At the HSE level, Zr on Al's site next to a vacancy of Al in wurtzite AlN (space group P63mc) (charge +1, spin 3/2, about Cs symmetry, nucleus: N with 2 Al at 1.84 to 1.85 Å and 1 Zr at 1.96 Å, 3.27 Å from the atom with the most spin) (remark: the ground state is unsure; the sign means little, as η is near 1) shows an e²Qq/h (¹⁴N) of -1.55 MHz and a quadrupole asymmetry parameter of 0.94.

At the r²SCAN on HSE06 geometries level, the Be–vacancy complex (Be_Ga–V_N) in gallium nitride (charge +1, spin 1/2, about C3v symmetry, nucleus: N with 1 Be at 1.71 Å and 3 Ga at 1.94 to 1.97 Å, 3.3 Å from the atom with the most spin, mean of 3 alike) (remark: this charge is never the stable one) shows an e²Qq/h (¹⁴N) of -0.85 MHz and a net spin within the atom's Voronoi cell of 0.008 electrons.